Crystal & Space group & Functional & Electron band mass [m0] \\
\hline
Na2BaTiO4 & I-42m & r²SCAN & 0.71 \\